Computed values

According to DFT (PBEsol), Ta$_4$Co$_7$IrAl$_4$ (space group Immm, no. 71) (two solute atoms near each other) has a density of states within about 0.4 eV of the Fermi level of 0.632 states/eV per atom, a spin polarisation near the Fermi level of -14.75 %, a net spin moment of the cell of 13.63 μB and a largest spin moment on one atom of 1.090 μB.

At the BEEF-vdW level, ZrNi$_2$Ge$_3$ (space group I4/mmm, no. 139) shows a density of states within about 0.4 eV of the Fermi level of 0.416 states/eV per atom.

At the HSE06 hybrid DFT level, the point defect Fe$_\text{W}$ in hexagonal tungsten carbide (space group P$\bar{6}$m2, no. 187) (1-in-18 replacement) (remark: doubtful: the average over energy may be far from the value at the Fermi level itself, and can even change the other way) shows a density of states within about 0.4 eV of the Fermi level of 0.096 states/eV per atom.

According to DFT (PBEsol), Ge substituting for In in MnAgIn2Te4 (space group I-42m) (1 in 8) has a density of states within about 0.4 eV of the Fermi level of 0.308 states/eV per atom, a spin polarisation near the Fermi level of -54.57 %, a net spin moment of the cell of 17.21 μB and a largest spin moment on one atom of 3.965 μB.